Relaxed structures from a DFT study of gaseous Si(GeH3)(NMe2)3; name: tris(dimethylamino)(germyl)silane

They can include metastable forms and fragments. An ion may have rearranged or come apart. Learned potentials proposed many of the starting structures.

The neutral form of Si(GeH3)(NMe2)3 (6 C, 1 Ge, 21 H, 3 N and 1 Si atoms, singlet), relaxed in ωB97X-D3(BJ):
32
pbc="F F F"
Si 0.08 -0.334 -0.203
Ge 0.554 -2.324 -1.411
H -0.164 -3.553 -0.817
H 0.116 -2.229 -2.888
H 2.061 -2.656 -1.42
C 1.588 0.851 1.823
N 1.013 -0.342 1.24
C 1.02 -1.497 2.112
H 2.641 0.682 2.118
H 1.04 1.182 2.728
H 1.568 1.675 1.095
H 0.412 -1.338 3.025
H 0.607 -2.375 1.592
H 2.048 -1.748 2.434
C -2.586 -0.55 -0.866
N -1.598 -0.313 0.165
C -2.138 0.223 1.395
H -2.115 -0.996 -1.756
H -3.087 0.383 -1.192
H -3.371 -1.247 -0.516
H -1.334 0.355 2.135
H -2.893 -0.458 1.83
H -2.627 1.207 1.246
C -0.241 2.252 -1.197
N 0.5 1.009 -1.188
C 1.793 1.08 -1.834
H 0.293 3.063 -0.662
H -0.419 2.601 -2.231
H -1.218 2.113 -0.712
H 2.478 1.789 -1.327
H 2.281 0.093 -1.828
H 1.697 1.402 -2.888

The cation of Si(GeH3)(NMe2)3 (6 C, 1 Ge, 21 H, 3 N and 1 Si atoms, charge +1, doublet), relaxed in ωB97X-D3(BJ):
32
pbc="F F F"
Si -0.014 0.016 0.014
Ge 1.339 -1.62 -1.351
H 0.792 -3 -0.979
H 1.079 -1.236 -2.809
H 2.788 -1.402 -0.914
C 1.124 -1.268 2.144
N 0.811 -0.004 1.485
C 1.466 1.163 2.067
H 0.825 -1.228 3.204
H 2.205 -1.485 2.097
H 0.581 -2.099 1.669
H 2.564 1.093 1.977
H 1.126 2.081 1.569
H 1.214 1.234 3.137
C -2.144 -1.149 -1.244
N -1.535 -0.712 0.008
C -2.224 -1.168 1.211
H -1.589 -0.752 -2.107
H -3.182 -0.782 -1.309
H -2.162 -2.25 -1.316
H -1.753 -0.742 2.106
H -2.208 -2.269 1.288
H -3.276 -0.841 1.181
C 1.453 1.893 -1.331
N 0.138 1.424 -0.902
C -0.986 2.117 -1.522
H 1.589 1.758 -2.418
H 1.568 2.964 -1.098
H 2.25 1.344 -0.809
H -1.001 1.958 -2.614
H -1.935 1.764 -1.098
H -0.903 3.2 -1.335

The neutral form of Si(GeH3)(NMe2)2 (4 C, 1 Ge, 15 H, 2 N and 1 Si atoms, doublet), relaxed in ωB97X-D3(BJ):
23
pbc="F F F"
Si -0.651 0.673 0.015
Ge -1.09 0.929 -2.325
H -0.554 2.308 -2.754
H -0.398 -0.136 -3.207
H -2.593 0.895 -2.663
C -0.476 -1.548 1.685
N -0.956 -0.976 0.437
C -1.96 -1.795 -0.215
H 0.033 -2.513 1.505
H 0.24 -0.867 2.165
H -1.307 -1.731 2.392
H -2.32 -1.314 -1.137
H -2.836 -1.968 0.438
H -1.544 -2.781 -0.491
C 2.081 0.05 0.164
N 1.002 0.994 0.4
C 1.46 2.326 0.749
H 1.674 -0.923 -0.145
H 2.689 -0.104 1.076
H 2.759 0.407 -0.635
H 0.6 2.998 0.896
H 2.044 2.316 1.688
H 2.102 2.76 -0.042

The cation of Si(GeH3)(NMe2)2 (4 C, 1 Ge, 15 H, 2 N and 1 Si atoms, charge +1, singlet), relaxed in ωB97X-D3(BJ):
23
pbc="F F F"
Si -0.032 0.03 -0.492
Ge -0.384 0.114 -2.848
H 0.786 0.868 -3.469
H -0.469 -1.34 -3.305
H -1.71 0.852 -3.025
C -2.272 -1.485 -0.146
N -1.011 -0.968 0.409
C -0.743 -1.453 1.769
H -3.121 -1.152 0.47
H -2.434 -1.118 -1.17
H -2.253 -2.585 -0.167
H 0.286 -1.222 2.072
H -0.866 -2.546 1.79
H -1.445 -1.006 2.492
C 1.135 1.323 1.685
N 1.127 0.952 0.263
C 2.274 1.503 -0.478
H 0.179 1.072 2.162
H 1.281 2.411 1.769
H 1.954 0.816 2.219
H 2.23 1.221 -1.538
H 2.278 2.601 -0.404
H 3.214 1.112 -0.058

The anion of Si(GeH3)(NMe2)2 (4 C, 1 Ge, 15 H, 2 N and 1 Si atoms, charge -1, singlet), relaxed in ωB97X-D3(BJ):
23
pbc="F F F"
Si -0.573 0.86 0.673
Ge -1.183 1.271 -1.698
H -0.872 2.739 -2.15
H -0.654 0.454 -2.939
H -2.732 1.189 -1.922
C -1.459 -1.418 2.02
N -1.027 -0.874 0.757
C -1.031 -1.871 -0.282
H -0.773 -2.211 2.399
H -1.501 -0.62 2.778
H -2.471 -1.879 1.953
H -0.697 -1.446 -1.239
H -2.046 -2.298 -0.441
H -0.363 -2.732 -0.048
C 1.906 -0.175 -0.284
N 1.24 0.819 0.521
C 1.858 2.116 0.378
H 1.495 -1.173 -0.071
H 2.993 -0.206 -0.059
H 1.803 0.007 -1.38
H 1.315 2.855 0.991
H 2.917 2.1 0.712
H 1.854 2.492 -0.672
